Calculated properties

rhombohedral PdSnSe2 (space group R-3m) by SG4 → mean atomic volume 21 Å³/atom
KGeP (space group P3m1) by vdW-DF3-opt1 → harmonic mean of the directional hole effective masses 0.321 mₑ
tetragonal TiW2Sb (space group P42/mmc) by optB88-vdW → DOS near E_F (about ±0.2 eV) 0.531 states/eV per atom
orthorhombic Ta2WMoAs4 (space group Amm2), in the Ta2WMoP4 lattice by LAK → DOS near E_F (about ±0.2 eV) 0.336 states/eV per atom
tetragonal In3Ga5Sb8 (space group I-4m2) by PET-OMat-S (machine-learned potential) → mean atomic volume 32 Å³/atom
tetragonal CuGaSnTe4 (space group I-4) by DFT-HSE06 → calculated band gap 1.0 eV
tetragonal Sc2SbSe (space group P4/mmm), in the In2SbSe lattice by DFT (LDA) → lowest optical phonon frequency at Γ (imaginary shown as negative) 50.94 cm^-1
tetragonal Rh3Cu (space group P4/mmm) by WC+SOC → DOS near E_F (about ±0.2 eV) 1.048 states/eV per atom, mean Fermi speed 3.691 10⁵ m/s
tetragonal ScGe2NbO8 (space group I-4) by DFT-r2SCAN (remark: doubtful) → harmonic mean of the directional hole effective masses 1.581 mₑ
trigonal B3PSb2 (space group P3m1) by DFT (LDA) → calculated band gap 0.0 eV
orthorhombic Y2InAl (space group Amm2) by PET-OMAD-S (machine-learned potential) → formation energy -0.5 eV per atom
ZrTiPdPtSi2 (space group I212121) by Hartree-Fock → Voigt–Reuss–Hill shear modulus 82.66 GPa, polycrystalline Young's modulus (Hill) 212.7 GPa, ω_max(Γ) of the simulation cell 371.6 cm^-1, ZrTiPt2Si2–ZrTiPd2Si2 mixing energy (P-4m2 endmembers as reference) -0.701 meV per atom, Hill-averaged Poisson ratio 0.286, longitudinal wave velocity of the polycrystalline aggregate 6.067 km s⁻¹